Simulation summary

According to RPBE at r²SCAN's lattice, a defect pair of substitutional Si on the In site and the In vacancy in cubic InP in F-43m, No. 216 (charge state -2, Cs symmetry) (remark: further local modes may be missing) has a mean distance from Si to 4 P neighbours (for the defect's Si, 64-site cell, one k-point) of 2.310 Å.